MnFe2Ni3 in P4/nmm was studied in PBEsol+DMFT, where its calculated energy band gap equals 0.0 eV.
Within PBEsol, Nb₄GaSb₂ in I4/mcm is found to have a bulk modulus B of 137 GPa.
Within r²SCAN, the neutral lanthanum vacancy (V_La) (next to 5 Ga and 2 Rh) in La₄RhGa₃ in Pmm2 (32 atoms/cell) is found to have an average DOS within approximately ±0.4 eV of the Fermi level of 0.870 states/eV per atom.
a WMoAl₂N₄(112̄0) slab in P3m1 (6.0 Å slab) was studied in r²SCAN, where its E_vac − E_CBM equals 3.5 eV.
a MoRuGe(112̄0) slab in P6̄m2 (6.3 Å slab) was studied in PBEsol, where its calculated energy band gap equals 0.0 eV.
Within r²SCAN+rVV10, Ag substituting for Au in CaMg2Au2 in P2/m (1 in 12) is found to have an average DOS within approximately ±0.4 eV of the Fermi level of 0.432 states/eV per atom.
a Ba₂Au₆AgZn(010) slab in C2/m (6.9 Å slab) was studied in HSE06 (remark: doubtful), where its average DOS within approximately ±0.2 eV of the Fermi level equals 0.261 states/eV per atom.
A slab model of the (101) surface of Au₂In (around 9 angstroms thick, outermost indium swapped out for bismuth) was studied in HSE12 (remark: doubtful: this k-mesh is coarse for a metal), where its work function φ equals 4.1 eV.
Within HSE06, a neutral Pt interstitial in RhPt2Zn4 in I4/mmm (28-atom cell, from the pure elements) (remark: doubtful: it includes the strain energy of another functional's geometry) is found to have a formation enthalpy of -0.9 eV.
A germanium substitutional on aluminum (Ge_Al) (next to 4 As) in GaAl₃P₂As₂ in P4̄m2 (1 of 12 replaced) was studied in HSE06, where its substitutional energy equals 2.1 eV.
a Mg₄AlSn(101) slab in P4/mmm (11.6 Å slab) was studied in PBEsol, where its work function φ equals 3.7 eV.
Within HISS, a Mo₂N₃(010) slab in Cm (4.3 Å slab) is found to have an E_vac − E_CBM of 3.7 eV.
Within r²SCAN, a freestanding sheet of Zr₆S₃Se₈Cl (closely spaced impurity pair) (remark: doubtful) is found to have a pair interaction energy (negative = attractive) of 0.210 eV.
A neutral platinum-on-tellurium antisite (Pt_Te) (site 2 of 2) in Pt₃S₂Se₂Te₂ in P3m1 (36 atoms/cell) was studied in r²SCAN+rVV10, where its average DOS within approximately ±0.4 eV of the Fermi level equals 0.244 states/eV per atom.
Within r²SCAN, the neutral hafnium vacancy (V_Hf) in Hf₃PdNiAuAl₃ in P3 (27-atom supercell, referenced to the pure elements) is found to have a formation enthalpy of 3.0 eV.
Within PET-MAD-S 1.6 (machine-learned potential), Sr2ZnPAs in P21/m is found to have a bulk modulus B of 39 GPa.
Within r²SCAN+SOC, a neutral Hf vacancy (6-fold site) in Hf3SnN2 in P63/mmc (36-atom cell, from the pure elements) (remark: doubtful: it includes the strain energy of another functional's geometry) is found to have a formation enthalpy of 2.6 eV.
Within PET-OMat-S (machine-learned potential), a tin substitutional on rhodium (Sn_Rh) in L12 TaRh₃ (1 of 24 replaced) is found to have a substitutional energy of 0.6 eV.
The (010) surface of In2Al3P3As2 in Imm2 (8.1 Å film) was studied in HSE06, where its E_vac − E_CBM equals 4.0 eV.
CuBS2 in I-42d was studied in r²SCAN, where its formation enthalpy equals -0.5 eV/atom.
Ge₄SeTe₂S in Cm was studied in PBEsol, where its reflectivity at 589 nm equals 69.42 %, its k at 589 nm equals 5.140, its refractive index at 193 nm equals 1.132 and its k at 193 nm equals 2.231.
Within LDA, Mg substituting for Au (site 1 of 2) in KAuCl4 in P21/c (1 in 4) is found to have a total spin magnetic moment of the cell of 1.002 μ_B and a largest atomic spin magnetic moment of 0.345 μ_B.
Within r²SCAN+SOC, Zr substituting for Hf in HfPdSn in P63mc (1 in 12) is found to have an average DOS within approximately ±0.4 eV of the Fermi level of 0.225 states/eV per atom.
Within r²SCAN+rVV10, a sheet of WO2F2 in Cc (2 layers) is found to have a calculated energy band gap of 2.6 eV.
LiNiSO₄F in P1̄ was studied in BEEF-vdW, where its largest atomic spin magnetic moment equals 1.657 μ_B.
AgCrP₂S₆ in P2/c was studied in r²SCAN+rVV10 (remark: not the ground state), where its mean layer spacing equals 6.516 angstrom.
Ta3Nb3Pt2 in R32 was studied in PBEsol, where its V/N equals 17 Å3/atom.
The neutral strontium vacancy (V_Sr) in SrY₃Zn₄ in P4/mmm (32-atom supercell, referenced to the pure elements) was studied in LDA (remark: doubtful: it includes the strain energy of another functional's geometry), where its formation enthalpy equals 2.7 eV.
IrGa2O6 in Pnnm was studied in MACE-MPA-0 (machine-learned potential), where its V/N equals 11 Å3/atom.
Within HSE06, a neutral Mg vacancy in SrMg2YAu4 in R-3m (32-atom cell) is found to have an average DOS within approximately ±0.4 eV of the Fermi level of 0.435 states/eV per atom.
a ZrSi2-type HfGe₂(100) slab (7.6 Å slab) was studied in r²SCAN, where its average DOS within approximately ±0.2 eV of the Fermi level equals 0.640 states/eV per atom.
Cu substituting for Pt in PtPd6Ag in P4/mmm (1 in 4) was studied in r²SCAN, where its substitutional energy equals -0.3 eV.